{"formula": "Ba2FeMoO6", "sg": "P-6m2", "xc": "r2SCAN", "enthalpy of formation [eV/atom]": -2.50}
{"formula": "FeNiGa", "sg": "P63/mmc", "xc": "r2SCAN", "density [g cm⁻³]": 8.39, "cohesive energy of the solid [eV/atom]": 4.25, "DOS(EF) [per eV per atom]": 0.708}
{"formula": "rhombohedral LaKTe2", "sg": "R-3m", "xc": "r2SCAN+rVV10", "enthalpy of formation [eV/atom]": -1.75}
{"formula": "orthorhombic Ga6Fe6Hf", "sg": "Immm", "xc": "r2SCAN", "enthalpy of formation [eV/atom]": -0.25}
{"formula": "Ra2BaTeO6", "sg": "Pc", "xc": "HSE06", "computed smallest direct gap [eV]": 4.85}
{"formula": "orthorhombic BeY2O4", "sg": "Pnma", "xc": "r2SCAN", "enthalpy of formation [eV/atom]": -3.53}
{"formula": "orthorhombic LiHoC2N4", "sg": "Pnma", "xc": "r2SCAN+rVV10", "rigidity modulus [GPa]": 13.4, "elastic modulus [GPa]": 36.8}
{"formula": "monoclinic SnCa3S5", "sg": "C2/m", "xc": "r2SCAN", "density [g cm⁻³]": 2.92, "ΔE vs. competing phases [meV per atom]": 69, "cohesive energy of the solid [eV/atom]": 4.43}
{"formula": "hexagonal Al3Si3O3N5", "sg": "P-6", "xc": "r2SCAN", "total magnetic moment per atom [μ_B/atom]": 0.00}
{"formula": "tetragonal Sn5N2Se10", "sg": "I-4", "xc": "r2SCAN", "atomic volume [Å³ per atom]": 40.8}
{"formula": "rhombohedral IrPt2Te4", "sg": "R-3m", "xc": "r2SCAN+rVV10", "density [g cm⁻³]": 11.07, "ΔE vs. competing phases [meV per atom]": 32, "cohesive energy of the solid [eV/atom]": 4.60, "DOS(EF) [per eV per atom]": 0.58}
{"formula": "AcMnGe", "sg": "I41md", "xc": "r2SCAN", "atomic volume [Å³ per atom]": 26.0}
{"formula": "orthorhombic Zn5Li6O8", "sg": "F222", "xc": "HSE06", "computed energy gap [eV]": 3.70}
{"formula": "Rb2Mn3Te4", "sg": "Ibam", "xc": "r2SCAN+rVV10", "density [g cm⁻³]": 4.76, "ΔE vs. competing phases [meV per atom]": -62, "cohesive energy of the solid [eV/atom]": 3.36}
{"formula": "monoclinic PtRb2S5", "sg": "P2_1/m", "xc": "r2SCAN+rVV10", "density [g cm⁻³]": 4.17, "ΔE vs. competing phases [meV per atom]": 68, "cohesive energy of the solid [eV/atom]": 3.61}
{"formula": "ThNi3Pd2", "sg": "Cmmm", "xc": "r2SCAN", "computed energy gap [eV]": 0.00}
{"formula": "orthorhombic lanthanum titanium oxynitride", "sg": "P2_12_12_1", "xc": "HSE06+D3", "atomic volume [Å³ per atom]": 11.8}
{"formula": "rhombohedral Sc2MgK2S5", "sg": "R3m", "xc": "r2SCAN+rVV10", "relative mass loss Δm/m0 for the first S removal step [%]": 9.1}
{"formula": "KTiF5", "sg": "Cmcm", "xc": "PBE", "atomic volume [Å³ per atom]": 17.3}
{"formula": "L12 LaTl3", "sg": "Pm-3m", "xc": "r2SCAN", "enthalpy of formation [eV/atom]": -0.43, "lab value": "formation enthalpy = -0.4691 eV/atom (AuCu3 type, 298 K, DTA)"}
{"formula": "RbLuHf2O6", "sg": "Pmc21", "xc": "r2SCAN+rVV10", "total magnetic moment per atom [μ_B/atom]": 0.00}
{"formula": "trigonal WBaON2", "sg": "P3_1", "xc": "r2SCAN", "total magnetic moment per atom [μ_B/atom]": 0.00}
{"formula": "orthorhombic Nb2Tl5S4Cl9", "sg": "Immm", "xc": "r2SCAN+rVV10", "enthalpy of formation [eV/atom]": -1.26}
{"formula": "cubic GaVIr2", "sg": "Fm-3m", "xc": "r2SCAN", "total magnetic moment per atom [μ_B/atom]": 0.00}